Simulation summary

HSE06 gives the polar o-phase of HfO2 (Pca2₁) (stress-free, single domain, axis 1 the long one and 3 along the polarization as counted from fluorite) (remark: not checked against measurements) an elastic constant C11 of 385 GPa, an elastic constant C22 of 425 GPa, an elastic constant C33 of 417 GPa, an elastic constant C23 of 134 GPa, an elastic constant C13 of 109 GPa and an elastic constant C12 of 146 GPa.
PBEsol gives wurtzite AlN with Sc on 41.7% of the cation sites (stress-free, one quasi-random Al28Sc20N48 cell, single domain) an elastic constant C11 of 284 GPa, an elastic constant C12 of 153 GPa, an elastic constant C13 of 138 GPa, an elastic constant C33 of 142 GPa and an elastic constant C44 of 100 GPa.
PBEsol predicts that Ca and Zr co-doped wurtzite AlN (16.7% and 16.7% of cation sites, respectively) ((0001) film at +1% biaxial strain, one quasi-random Al32Ca8Zr8N48 cell, single domain) (remark: not checked against measurements) has an elastic constant C11 of 247 GPa, an elastic constant C12 of 124 GPa, an elastic constant C13 of 111 GPa, an elastic constant C33 of 183 GPa and an elastic constant C44 of 81 GPa.
PBEsol gives yttrium-doped HfO2 in the polar Pca2_1 phase, Y on 6.25% of cation sites with compensating V_O on 1.56% of O sites ((111) film at +3% biaxial strain, one quasi-random Hf30Y2O63 cell, single domain, axis 1 the long one and 3 along the polarization as counted from fluorite) (remark: not checked against measurements) an elastic constant C11 of 200 GPa, an elastic constant C22 of 334 GPa, an elastic constant C33 of 340 GPa, an elastic constant C23 of 89 GPa, an elastic constant C13 of 39 GPa and an elastic constant C12 of 57 GPa.
r2SCAN predicts that polar orthorhombic (Pca21) ZrO2 with Sc on 6.25% of the cation sites and Ta on 6.25% of the cation sites (stress-free, one quasi-random Zr28Sc2Ta2O64 cell, single domain, axis 1 the long one and 3 along the polarization as counted from fluorite) (remark: not checked against measurements) has an elastic constant C11 of 343 GPa, an elastic constant C22 of 385 GPa, an elastic constant C33 of 378 GPa, an elastic constant C23 of 124 GPa, an elastic constant C13 of 97 GPa and an elastic constant C12 of 131 GPa.
r2SCAN+rVV10 predicts that wurtzite GaN with Zn on 8.33% of the cation sites and Hf on 8.33% of the cation sites ((0001) film at -2% biaxial strain, one quasi-random Ga40Zn4Hf4N48 cell, single domain) (remark: not checked against measurements) has an elastic constant C11 of 358 GPa, an elastic constant C12 of 165 GPa, an elastic constant C13 of 118 GPa, an elastic constant C33 of 379 GPa and an elastic constant C44 of 79 GPa.
LDA gives Pca21-phase Hf0.5Zr0.5O2 with silicon on 3.12% of its cation sites and charge-uncompensated vacancies on 3.12% of its O sites (stress-free, one quasi-random Zr16Hf15SiO62 cell, single domain, axis 1 the long one and 3 along the polarization as counted from fluorite) (remark: not checked against measurements) an elastic constant C11 of 367 GPa, an elastic constant C22 of 355 GPa, an elastic constant C33 of 359 GPa, an elastic constant C23 of 117 GPa, an elastic constant C13 of 111 GPa and an elastic constant C12 of 134 GPa.
LDA gives wurtzite AlN doped with 16.7% Sc on the cation sites ((0001) film at +3% biaxial strain, one quasi-random Al40Sc8N48 cell, single domain) (remark: not checked against measurements) an elastic constant C11 of 311 GPa, an elastic constant C12 of 125 GPa, an elastic constant C13 of 128 GPa, an elastic constant C33 of 182 GPa and an elastic constant C44 of 124 GPa.